Simulation summary

[rev-vdW-DF2//r²SCAN+rVV10] bare (0001) face of ruthenium, reaction [CHO2]* + Hf(NMe2)4 → NMe2* + [CHO2]Hf(NMe2)3* (Hf(NMe2)4 = tetrakis(dimethylamido)hafnium) at a full inhibitor layer of HCOOH (bound by HCOOH → CHO2* + ½ H2; 7.6 per nm²), 1.57 nm² cell (remark: not checked against measurements; an inhibitor lifts off the surface, over an unknown barrier; includes a rearrangement of the surface): transition-state energy (relative to the separated reactants) = 1.52 eV, activation barrier (from the adsorbed state) = 2.32 eV